When H2 adsorbed on a full inhibitor layer of dichlorodimethylsilane (bound by SiMe2Cl2 + H* → SiC2H6Cl* + HCl; 2.8 per nm²) on OH-terminated amorphous SiO2 (4.1 OH nm⁻²) (1.45 nm² supercell) is calculated with transition-state theory on ωB97M-V//r²SCAN+rVV10 (remark: r2SCAN+rVV10 missed its lab check on layers' densities and losses; one patch of a glass that a learned potential made; the slab has a lower form), the log10 of the rate constant of molecular desorption in s⁻¹ (150 °C) is 12.7, the log10 of the rate constant of molecular desorption in s⁻¹ (250 °C) is 12.7, the log10 of the rate constant of molecular desorption in s⁻¹ (350 °C) is 12.7 and the log10 of the rate constant of molecular desorption in s⁻¹ (450 °C) is 12.6.
We ran r²SCAN+rVV10 on H2 adsorbed on a full inhibitor layer of trimethylamine (bound by NMe3 → C3H8N* + ½ H2; 3.3 per nm²) on bare Mo(110) (1.54 nm² cell) and found that its shortest distance from the molecule's H to the surface's H is 2.67 Å and its net Bader charge of the adsorbed molecule is -0.03 e.
We ran transition-state theory on rev-vdW-DF2//r²SCAN+rVV10 on the reaction Y(MeCp)3 → C18H20Y* + H* (by C-H scission; Y(MeCp)3 = tris(methylcyclopentadienyl)yttrium) at a full inhibitor layer of (dimethylamino)trimethylsilane (bound by SiMe3(NMe2) → SiC5H14N* + ½ H2; 2.0 per nm²), less one molecule per cell, on W (110), bare (supercell area 1.48 nm², p_gas = 10 Pa) (remark: not checked against measurements; assumes that the H is carried off; with estimated vibrations) and found that its log10 of the net rate per site in s⁻¹, ignoring competing reactions (150 °C) is -0.1, its log10 of the net rate per site in s⁻¹, ignoring competing reactions (250 °C) is 2.4 and its log10 of the net rate per site in s⁻¹, ignoring competing reactions (350 °C) is 3.8.
We ran transition-state theory on HSE06-D3(BJ)//r²SCAN+rVV10 on HfCl4 adsorbed on a full inhibitor layer of aniline (bound by aniline → aniline*; 0.9 per nm²) on Al2O3 (amorphous, 7.2 surface F per nm²) (supercell area 1.11 nm², p_gas = 10 Pa) (remark: not checked against measurements; one patch of a glass that a learned potential made; the slab has a lower form; with estimated vibrations) and found that its log10 of the equilibrium fractional coverage by the intact molecule, ignoring reactions (250 °C) is -0.6.
When the reaction Hf(NMe2)4 → Hf(NMe2)3* + NMe2* (Hf(NMe2)4 = tetrakis(dimethylamido)hafnium) at a full inhibitor layer of aniline (bound by aniline → C6H6N* + ½ H2; 3.7 per nm²) on Cu (110), bare (1.08 nm² supercell) is calculated with r²SCAN+rVV10 (remark: not checked against measurements), the reaction energy (from the separated reactants to the adsorbed products) is 0.45 eV.
When H2 adsorbed on amorphous HfO2 substrate (OH density 6.7/nm²) after the tetrakis(dimethylamino)molybdenum precursor chemisorbs on O-H* and loses one ligand as dimethylamine to leave O-Mo(NMe2)3* (supercell area 1.19 nm², p_gas = 10 Pa) is calculated with transition-state theory on HSE06-D3(BJ)//r²SCAN+rVV10 (remark: not checked against measurements; one patch of a glass that a learned potential made; the precursor's own reaction is doubtful), the log10 of the equilibrium fractional coverage by the intact molecule, ignoring reactions (250 °C) is -8.0.
When MoO2Cl2 adsorbed on a full inhibitor layer of acetylacetone (enol) (bound by Hacac + OH* → C5H7O2* + H2O; 2.8 per nm²), less one molecule per cell, on OH-terminated wz-CoO(0001), 5.7 bridge-bonded OH per nm², a model for cobalt's native oxide (supercell area 1.40 nm², p_gas = 10 Pa) is calculated with transition-state theory on rev-vdW-DF2//r²SCAN+rVV10 (remark: not checked against measurements; this method nearly closes the oxide's gap; with estimated vibrations), the log10 of the equilibrium fractional coverage by the intact molecule, ignoring reactions (400 °C) is 0.0.
When tricarbonyl(trimethylenemethane)ruthenium adsorbed on a full inhibitor layer of 1-octanethiol (bound by OctSH → C8H17S* + ½ H2; 5.6 per nm²) on bare TiN(100) surface (1.78 nm² supercell) is calculated with rev-vdW-DF2//r²SCAN+rVV10 (remark: not checked against measurements), the molecular adsorption energy (negative if bound) is -0.25 eV.
When the reaction Mo(NtBu)2(NMe2)* + H2 → MoH(NtBu)(NHtBu)(NMe2)* on β-Si3N4(0001) with 6.0 OH and 6.0 NH per nm², carrying the product of O-H* + Mo(NtBu)2(NMe2)2 → O-Mo(NtBu)2(NMe2)* + HNMe2 (1.50 nm² supercell) is calculated with ωB97M-V//r²SCAN+rVV10 (remark: not checked against measurements; the precursor's own reaction is doubtful; the slab has a lower form), the reaction energy (from the separated reactants to the adsorbed products) is -0.07 eV.
We ran rev-vdW-DF2//r²SCAN+rVV10 on the reaction Ru(tmm)(CO)3 → Ru(tmm)(CO)2* + CO* (Ru(tmm)(CO)3 = tricarbonyl(trimethylenemethane)ruthenium) at a full inhibitor layer of butylsilane (bound by SiH3(nBu) → SiC4H10* + H2; 6.3 per nm²), less one molecule per cell, on Ru (0001), bare (1.57 nm² supercell) (remark: not checked against measurements; a higher saddle may lie on the way; a spectator ligand has slipped on or left its metal; from a constrained structure, not a true saddle; other bonds change too; the inhibitors move aside, over an unknown barrier; the reference layer relaxed to a lower form) and found that its transition-state energy (relative to the separated reactants) is 2.64 eV, its activation barrier (from the adsorbed state) is 3.01 eV and its shift of the transition-state energy by the inhibitor (inhibited less uninhibited surface, each at its best site) is 5.97 eV.
When the reaction Ru(dmbd)(CO)3 → C9H9O3Ru* + H* (by C-H scission; Ru(dmbd)(CO)3 = tricarbonyl(2,3-dimethylbutadiene)ruthenium) on bare Pnma-NiSi(010) (b < a, c) (supercell area 1.13 nm², p_gas = 10 Pa) is calculated with transition-state theory on optB88-vdW//r²SCAN+rVV10 (remark: r2SCAN+rVV10 missed its lab check on sticking probabilities; a lower path may exist; a lower, reacted state exists; assumes that the H is carried off; includes a rearrangement of the surface; the slab has a lower form), the log10 of the net rate per site in s⁻¹, ignoring competing reactions (150 °C) is 0.2, the log10 of the net rate per site in s⁻¹, ignoring competing reactions (250 °C) is 2.5, the log10 of the net rate per site in s⁻¹, ignoring competing reactions (350 °C) is 1.7 and the log10 of the net rate per site in s⁻¹, ignoring competing reactions (450 °C) is 1.1.
We ran transition-state theory on rev-vdW-DF2//r²SCAN+rVV10 on the reaction Ru(EtCp)(dmpd) → Ru(EtCp)* + dmpd* (Ru(EtCp)(dmpd) = (2,4-dimethylpentadienyl)(ethylcyclopentadienyl)ruthenium) on Co (0001), bare (supercell area 0.84 nm², p_gas = 10 Pa) (remark: this method missed its lab check on sticking probabilities; a lower, reacted state exists; crowded by its periodic images; with estimated vibrations) and found that its log10 of the rate constant of the reaction from the adsorbed state in s⁻¹ (250 °C) is 7.3.